RPBE//rev-vdW-DF2 gives the reaction CH₂CH* + O* → CH₂C* + OH* on the Ir(100) surface an Ea relative to separately adsorbed reactants of 0.75 eV.
rev-vdW-DF2//r2SCAN+rVV10 predicts that the ligand transfer Cl* + H(Me2amd) → Me2amd* + HCl (Me2amd = N,N'-dimethylacetamidinate), which hands Me2amd to a top Co atom (originally bonded to 5 Cl) on (10-14)-oriented CoCl₂ surface (1.49 nm² cell) (remark: not checked against measurements; the product has a lower form) has an energy of the separated products relative to the separated reactants of 0.55 eV and a desorption energy of the product molecule of 0.40 eV.
G0W0@ωB97X-D3(BJ)//ωB97X-D3(BJ) gives gaseous CrCl (name: chromium monochloride) (remark: not checked against measurements) a binding energy of occupied level 7, counted from the highest, with levels of like energy grouped of 11.5 eV and a binding energy of occupied level 8, counted from the highest, with levels of like energy grouped of 22.9 eV.
r2SCAN predicts that interstitial Hf at the Lomer edge dislocation in silicon (Fd-3m) (Burgers vector 1/2⟨110⟩, line along ⟨110⟩, glide plane (001), core structure: 5/7 ring, one defect per 15.4 Å of line) (remark: the crystal between the cell's cores is strongly sheared) has a dNN(Hf) at the dislocation core, q = 0 of 2.61 Å, a Löwdin Q(Hf), core site, charge state 0 of 0.51 e, a distance of the lowest-energy site from the dislocation core centre, charge state 0 of 1.6 Å and a Voronoi excess volume, before segregation, of its most favourable core site at charge 0 of 11.7 %.
G0W0@ωB97X-D3(BJ)//ωB97X-D3(BJ) predicts that gaseous YBr2 (name: yttrium dibromide) (remark: not checked against measurements) has a binding energy of occupied level 1, counted from the highest, with levels of like energy grouped of 6.8 eV, a binding energy of occupied level 2, counted from the highest, with levels of like energy grouped of 10.8 eV, a binding energy of occupied level 3, counted from the highest, with levels of like energy grouped of 10.9 eV, a binding energy of occupied level 4, counted from the highest, with levels of like energy grouped of 11.2 eV, a binding energy of occupied level 5, counted from the highest, with levels of like energy grouped of 11.9 eV and a binding energy of occupied level 6, counted from the highest, with levels of like energy grouped of 23.2 eV.
HISS gives N_O with added F near the a-HfO₂/a-In₂O₃ interface (5.5 Å into the amorphous In2O3 from interface 1) (remark: one site in one model; one charge is only metastable; the glass itself may hold the carrier; includes a wider rearrangement of the stack; an unsure charge correction; the same calculation in HSE06 missed its lab check) an E(+4/+3) − EV, with EV of amorphous In₂O₃ of 3.36 eV.
r2SCAN + transition-state theory gives interstitial hydrogen in amorphous indium gallium tin oxide (In:Ga:Sn = 4:1:1) (155-atom sample no. 2) (remark: a learned potential made the glass; the activation energy is too high, to judge by measurements on In-Ga-Zn oxides) an activation energy of the defect's diffusivity at charge +1, 100 to 400 °C of 1.13 eV and a log10 of the frequency factor D0 for diffusion in cm²/s, charge +1, 100–400 °C of -2.1.
HSE06 on r2SCAN geometries gives an In atom (bonded to 6 O; to 5 O without the defect; 3.09 Å from the defect) at interstitial H (charge -1; as H on metal; nearest metals Ga at 1.7 Å, In at 1.8 Å, Ga at 2.7 Å, In at 3.1 Å and Ga at 3.3 Å) in amorphous In-Ga oxide (In:Ga = 1:1) (remark: such values missed their lab check, which had only other elements; a learned potential made the glass; usually not the lowest form at this charge; includes a lasting rearrangement of the glass) a ¹¹⁵In NMR quadrupolar coupling parameter C_Q of -144 MHz.
ωB97M-V/SMD//B3LYP-D4 gives the intermediate for aqueous cleavage of the Ge-O bond in the Ge(OGeH₃)₂(OH)-OGeH₃ cluster model of GeO₂ by HF in the presence of H₃O⁺ (3 further explicit waters, etchant at 1 mol/L, its parts already together, associative path; at this point: adduct) a WBI of the Ge–O bond to the leaving group of 0.43, an IAO charge on the central Ge atom of 1.75 e, a leaving-oxygen IAO charge of -0.78 e and a Wiberg bond index of the newly formed Ge–F bond of 0.46.
PBEsol on HSE06 geometries gives the Pt(Ga) defect in zincblende gallium phosphide (F-43m) (charge -2, spin 1/2, about Cs symmetry, nucleus: P with 4 Ga at 2.36 to 2.38 Å, 6.03 Å from the atom with the most spin) (remark: the isotropic part lacks core polarization; in a test radical the isotropic part was over 25% off the all-electron value) an isotropic component of the phosphorus-31 hyperfine tensor of 38.7 MHz and a b(³¹P) (A∥ = a + 2b) of 5.41 MHz.
rev-vdW-DF2 predicts that HCOO adsorbed on Mo(321) precovered with 9.0 CO per nm² (1.11 nm² cell) (remark: the layer rearranges into a higher form than its reference, and a lower one may exist; the layer has a lower arrangement that the search missed; the search may have missed a lower arrangement of the layer) has a d_min(O–Mo), adsorbate O to surface Mo of 2.15 Å, a length of the longest O-C bond within the adsorbed species of 1.30 Å and an adsorbate C–H bond length of 1.10 Å.
HSE06 gives the Ta(Al) defect in sapphire (alumina) (net spin 0 μB at charge +2 and 1 μB at charge +1) (remark: such values missed their lab check) a 0 K emission peak width (FWHM) for capture of a CBM electron by the +2 charge state of 0.73 eV and a spectral width of the emission at T = 0 K (h⁺ capture, initial q = +1) of 0.73 eV.
RPBE//r2SCAN+rVV10 gives the etch step *WOF3 + *F → WOF4(g) (the W is an adatom, and takes F from the terrace) on F-covered W(110) (3.5 F atoms per nm² on the terrace) (1.13 nm² cell) (remark: not checked against measurements; a higher saddle may lie on the way) an ETS − E_products(ads) of 0.29 eV.
ωB97M-V/SMD//B3LYP-D4 gives HF₂⁻-mediated Si–N bond breaking in the Si(NHSiH₃)₂(OH)-NHSiH₃ cluster model of silicon nitride in water (3 further explicit waters, etchant at 1 mol/L, associative path) (remark: this method missed its lab check) a ΔE(IM3, adduct) relative to separated reactants of -79.8 kJ/mol.
rev-vdW-DF2 gives SiBrI₂ on (010)-oriented ScSi with a mixed Sc/Si terminating layer (crystal axes chosen so that c < a < b) (remark: some starts fell apart, so it may be short-lived) a d_min(Si–Sc), adsorbate Si to surface Sc of 2.71 Å, a d_min(I–Sc), adsorbate I to surface Sc of 2.92 Å, an adsorbate Br–Si bond length of 2.31 Å and a length of the longest Si-I bond within the adsorbed species of 2.81 Å.
PBEsol ΔSCF on HSE06 geometries predicts that a Ga atom (bonded to 5 O at 1.88 to 2.05 Å; 2.4 Å from the defect's centre; 2.6 Å into the amorphous InGaZnO4 from the interface) at an O vacancy (charge +2; 0.9 Å into the amorphous InGaZnO4 from the interface) in a stack of amorphous HfO2 on amorphous InGaZnO4 (remark: atoms' shifts narrowly missed their lab check; one small model of the interface; includes a wider rearrangement of the stack) has a Ga 2p BE shift vs. the same atom without the defect of 0.51 eV, an initial-state part of the defect-induced Ga 2p BE shift (same atom, with vs. without the defect) of 0.56 eV and a final-state component of the Ga 2p CLS vs. the same atom in the defect-free cell of -0.05 eV.
HSE06 on r2SCAN+rVV10 geometries predicts that a t-ZrO₂ (110) slab in vacuum (P42/nmc, 6 cation layers) (indexed on a 3.6 × 3.6 × 5.2 Å cell, with 2 × (O added as a peroxide) on each face per 26 Å² cell) (remark: not checked against measurements; it may have no barrier to the lower form; only metastable) has a specific surface energy (mean of both faces, relative to the crystal and free O2 at 0 K) of 1.98 J m⁻², an energy above the monoclinic bulk (space group P21/c), with O₂ referenced to the free molecule at 0 K of 641.1 meV per cation and a size of the vacuum-level shift from one face to the other of 0.01 eV.
r2SCAN predicts that an O atom (bonded to 2 In and 2 Zn; 3.42 Å from the defect) at an O vacancy holding one H (charge +1; as H on metal; the missing O was bonded to 3 In; nearest metals In at 2.0 Å, In at 2.3 Å, In at 2.4 Å, In at 3.1 Å and In at 3.2 Å) in indium zinc oxide (amorphous, 2 In per 1 Zn) (remark: not checked against measurements; a learned potential made the glass; the structure isn't a minimum in HSE06; without the cell's charged background, about 0.2 eV higher per unit of positive charge; with the core hole its sign may differ) has a ΔEB(O 1s, initial state) with respect to the pristine-film O average of 0.70 eV and a change in the atom's initial-state O 1s binding energy on introducing the defect of 0.07 eV.
RPBE//r2SCAN+rVV10 predicts that the reaction O-H* + InMe2(dmp) → O-InMe(dmp)* + CH4 (first ligand exchange; dmp = 3-dimethylaminopropyl) on hydroxylated bixbyite In₂O₃(111) with 3.4 bridging OH/nm² (1.78 nm² cell) (remark: not checked against measurements; a bond of the adsorbed molecule has already changed) has an adsorption energy before reaction (negative if bound) of 0.20 eV.
HISS gives Cl on C's site next to a vacancy of Si in 4H-SiC (P63mc) (on the hexagonal site of Si and the quasi-cubic site of C, net spin 1 μB at charge +2 and 2 μB at charge +1) (remark: the spin is unsure; may be a broken-symmetry spin state) a mass-weighted displacement ΔQ between charge states +2 and +1 of 0.95 amu^½ Å and a maximum atomic displacement between charge states +2 and +1 of 0.13 Å.
PBEsol predicts that a single Co adatom on Ru(0001) under 1.5% of biaxial compression (remark: not checked against measurements) has a surface migration energy by the hopping mechanism, easiest direction of 0.288 eV.
r2SCAN+rVV10 predicts that a 3-atom Zn cluster on bare β-Si3N4(0001) (lowest flat-lying form) (remark: the surface is metastable, as it has a lower form) has a minimum Zn–Zn distance within the cluster of 2.60 Å, a closest contact with a surface N atom of 1.92 Å, a Bader charge transfer from the cluster to the support (positive when the cluster loses electrons) of 1.24 e, a net spin magnetisation of the cluster by Hirshfeld partitioning of 0.0 Bohr magnetons and an E_adh (vs. isolated cluster at its as-adsorbed geometry, positive if bound) of 6.54 eV.
LAK on r2SCAN geometries gives an O atom (bonded to 1 In and 2 Ga; 2.66 Å from the defect) at an O vacancy (charge +2; the missing O was bonded to 2 In and 1 Ga; nearest metals In at 2.1 Å, In at 2.4 Å, Ga at 2.8 Å, Ga at 3.1 Å and Zn at 3.3 Å) in amorphous In-Ga-Zn oxide (In:Ga:Zn = 2:3:1) (remark: such values missed their lab check; a learned potential made the glass; includes a lasting rearrangement of the glass) a C_Q (e²qQ/h) of ¹⁷O of 4.46 MHz.
r2SCAN ΔSCF on r2SCAN+rVV10 geometries predicts that a Ta atom (in Cl4Ta; bonded to 4 Cl, and to 2 O of the surface) of the adsorbed product of the step O-H* + TaCl5 → O-TaCl4* + HCl on amorphous HfO2 with 6.7 OH per nm² (coverage 0.84 per nm²) (remark: its lab check passed, but had no case like this; one small patch, and a learned potential made the glass; its calibration, in a metal, may not carry over; the product may have lower forms; less sure for a transition metal in a compound) has a Ta 4f7/2 BE (vs. E_vac of the adsorbate-free surface, one-point calibration to experiment) of 31.20 eV.
r2SCAN ΔSCF on r2SCAN+rVV10 geometries gives an N atom (in C2H6N; bonded to 2 C, and to Ge of the surface) of the adsorbed product of the step Sn(NMe2)4 → Sn(NMe2)3* + NMe2* on clean Ge(100)-p(2×2) surface with asymmetric dimers (coverage 0.78 per nm²) (remark: its lab check passed, but had no case like this; the product may have lower forms) a N 1s BE (vs. E_vac of the adsorbate-free surface, one-point calibration to experiment) of 402.66 eV.
ωB97M-V/SMD//B3LYP-D4 predicts that the aqueous oxidation of the Ge-Si bond of GeH2(SiH3)-SiH3 (a cluster model of SiGe) by H2O2 (4 further explicit waters, etchant at 1 mol/L, multistep oxidation) (remark: this method missed its lab check) has an electronic energy of the reactant complex relative to the isolated reactants of -21.4 kJ/mol, an electronic energy of the intact-bond intermediate relative to the reactant asymptote of 48.5 kJ/mol, an electronic energy of the second transition state relative to the separated reactants (Ge-O forms, Ge-Si breaks, O-O breaks and H transfer) of 68.5 kJ/mol and an electronic energy of the post-reaction complex with respect to the separated reactants of -451.0 kJ/mol.
PBEsol predicts that the band of the Si-H stretch of SiH3 bonded to O (the 3rd highest in wavenumber of 3 such; one mode per cell) at the reacting site after the step O-H* + SiH3(NiPr2) → O-SiH3* + HNiPr2 on amorphous InGaZnO₄ with 6.9 OH/nm² (1.2 nm² cell) (remark: such values missed their lab check in r2SCAN+rVV10; one small patch, and a learned potential made the glass; the product may have lower forms) has a harmonic frequency ω of 2039 cm⁻¹.
r2SCAN gives a Zn atom (bonded to 4 O; 3.23 Å from the defect) at an O vacancy holding one H (charge -1; as H on metal; the missing O was bonded to 1 In and 2 Zn; nearest metals Zn at 1.2 Å, In at 1.8 Å, Zn at 2.0 Å, Zn at 3.2 Å and Zn at 3.3 Å) in amorphous multicomponent oxide with In, Ga and Zn cations in a mole ratio of 2:1:3 (remark: not checked against measurements; a learned potential made the glass; it may ionize in a larger cell; metals trap two of the electrons, and in HSE06 such forms are almost never as stable as charge +1; without the cell's charged background, about 0.2 eV higher per unit of positive charge; with the core hole its sign may differ) a ΔEB(Zn 1s, initial state) with respect to the pristine-film Zn average of -0.45 eV and a change in the atom's initial-state Zn 1s binding energy on introducing the defect of -0.02 eV.
HISS gives In interstitial near the amorphous Al₂O₃/amorphous InGaZn₄O₇ interface (0.7 Å into the amorphous InGaZn4O7 from interface 2, bonded to 5 O at charge +3, bonded to 5 O at charge +1) (remark: one site in one model; includes a wider rearrangement of the stack; the defect moves or rebonds away from this site; not converged with the cell's size; the same calculation in HSE06 missed its lab check) a U_eff = E(q+1) + E(q−1) − 2E(q) at q = +2 of -0.53 eV.
r2SCAN on r2SCAN+rVV10 geometries gives a Pca2_1 Hf₀.₅Zr₀.₅O₂ (001) slab in vacuum (6 cation layers) (polar axis c, Hf and Zr in alternate planes, 1×2 cell, with 2 × (OH⁻ added on the positive face and H⁺ added on the negative face), doped with 1 Ce for Hf per 53 Å² cell, dopants in the outermost cation layer at the polarization's negative face) (remark: not checked against measurements; sensitive to the arrangement of H) a dopant-induced shift in the vacuum-level step ΔE_vac (P+ surface minus P− surface) of -0.53 eV.
rev-vdW-DF2 gives an ordered monolayer of the thiol C11H25NS (R-SH → RS* + ½ H2, R = 11-aminoundecyl) on pristine (111) facet of Rh (4.6 molecules per nm², 2 per cell) (remark: this kind of calculation missed its lab check; such tilts were far too large) an average angle between the molecular tails and the surface normal of 39 degrees.
r2SCAN gives niobium diffusion via vacancies in rhodium aluminide (Pm-3m) (on Al's site, paired with a vacancy of Al) a q_Bader(Nb) at the transition state of 1.43 e, a Nb magnetic moment at the saddle point of 0 Bohr magnetons, a relaxation volume ΔV_rel at the transition state of 6.1 Å3 and a shortest Nb-Rh interatomic distance at the saddle point of 2.37 Å.